With r2SCAN, we obtain for an H atom (neighbours Zn at 1.78 Å (which has 4 O), In at 1.84 Å (4 O); nearest O at 2.58 and 2.61 Å) at an O vacancy holding two H (charge 0; as two H on metals; the missing O was bonded to 2 In and 1 Zn; nearest metals In at 2.1 Å, In at 2.5 Å, Zn at 2.5 Å, Zn at 2.6 Å and Zn at 3.7 Å) in low-density non-crystalline InGaZnO4 (mass density 4.75 g/cm³) (remark: such values missed their lab check, which had only other elements; a learned potential made the glass) a ²H quadrupole coupling constant C_Q of 0.044 MHz and an electric-field-gradient (EFG) asymmetry η of 0.69.
With B3LYP-D4/C-PCM with no outer waters, we obtain for aqueous [Cu(SO4)2]³⁻ (linear, singlet, ligand bound by 2 sulfuryl O; ligand, in any protonation state: sulfate) a highest vibrational wavenumber in the harmonic approximation of 1099 1/cm.
Calculations on the reaction AlF* + H* → Al* + HF* on Rh(211) with optB88-vdW//rev-vdW-DF2 (remark: this method puts whole depositions too far uphill) yield an energy change of the surface reaction, each species adsorbed on its own of 1.91 eV.
With rev-vdW-DF2 on r²SCAN+rVV10 geometries, we obtain for the reaction Al-O + H2 → Al-H + H-O of one molecule with one Al-O bond in amorphous Al2O3 (at one 1.79 Å bond picked as typical, with the attacked Al bonded to 5 O, and the leaving O to 3 Al at angles of 121° and 129° to the bond) (remark: the same calculation in r2SCAN+rVV10 missed its lab check on reaction energies; a learned potential made the glass; other bonds change too; the search is unsure in glasses with a metal; the attacked bond doesn't fully break) a reaction energy ΔE referenced to the isolated molecule and the bare glass, negative if favorable of 2.02 eV.
Calculations on a 3-atom Sb cluster on Si(111), with one H on each top Si atom with r²SCAN+rVV10 (remark: this method missed its lab check; reactions weren't searched for, so a lower one may exist) yield an energy of the configuration with broken surface bonds relative to the lowest-energy intact one of -0.86 eV.
With LDA, we obtain for wurtzite GaN with Zr on 6.25% of the cation sites and compensating vacancies on 2.08% of the cation sites (stress-free, one quasi-random Ga44Zr3N48 cell) (remark: not checked against measurements) a longitudinal sound velocity v33^D of 7.65 km s⁻¹.
Calculations on an O atom (bonded to 2 In and 2 Zn; 3.54 Å from the defect) at an O vacancy holding one H (charge -1; as H on metal; the missing O was bonded to 1 In and 3 Zn; nearest metals In at 1.9 Å, Zn at 1.9 Å, Zn at 2.3 Å, Zn at 2.4 Å and Zn at 3.6 Å) in amorphous In-Zn oxide (In:Zn = 1:2) with r2SCAN (remark: not checked against measurements; a learned potential made the glass; it may ionize in a larger cell; metals trap two of the electrons, and in HSE06 such forms are almost never as stable as charge +1; without the cell's charged background, about 0.2 eV higher per unit of positive charge; with the core hole its sign may differ) yield an O 1s binding energy shift without final-state effects, relative to the O average in the defect-free film of -0.24 eV and an initial-state contribution to the O 1s binding energy shift, referenced to the same atom with no defect present of 0.05 eV.
Calculations on the etch reaction NiCl2(s) + TMEDA(g) → NiCl2(TMEDA)(g) (TMEDA = tetramethylethylenediamine) of crystalline NiCl2 [R-3m] with ωB97M-V//r²SCAN+rVV10 (remark: only r2SCAN+rVV10 has a lab check's verdict) yield an overall energy of reaction per atom etched of 0.12 eV.